Simulation summary

compound & space group & case & theory & remark & interaction energy of the pair (negative for attraction) [eV] \\
\hline
Au8CdCu5Zn2 & Cm & far pair & PET-MAD-S 1.6 (machine-learned potential) & doubtful: it relaxed to a cell whose proportions differ from the given one's by over 8% & -0.151 \\